Computed values

orthorhombic Cu₈CoV₇O₃₂ (Fmm2) was studied in r2SCAN+U+rVV10, where its calculated band gap equals 0.5 eV. brannerite-type ZnV2O6 (C2/m) was studied in r2SCAN+rVV10, where its net magnetization equals 0.0 μB per atom. AgCrF4 (P21/c) was studied in r2SCAN+U, where its elongation of the Wulff polyhedron equals 1.1, its Wulff shape flatness equals 1.329, its largest {hkl} Wulff area fraction equals 33 %, its mean specific surface energy of the Wulff polyhedron equals 0.63 J/m², its formation energy of a 5 nm nanoparticle equals -2.365 eV atom⁻¹ and its particle sphericity from the Wulff construction equals 0.91. Within r²SCAN, the (301) surface of Ta4VSi3 (I4/mcm) is found to have a surface energy per unit area of 2.8 J/m². Within r²SCAN, Tb2TeS (R3m) is found to have a shear modulus of 50 GPa and a Young's modulus E of 124 GPa. orthorhombic LaPd₂Te₂ (Pnma) was studied in r2SCAN+rVV10, where its formation energy per atom equals -1.1 eV atom⁻¹. Within r2SCANh, triclinic ordered AgIn₀.₁₂₅Al₀.₈₇₅O₂ (P1) is found to have a formation energy per atom of -2.0 eV atom⁻¹. tetragonal AgCuCdSiTe₄ (I4̄) was studied in HSE06, where its calculated band gap equals 1.5 eV.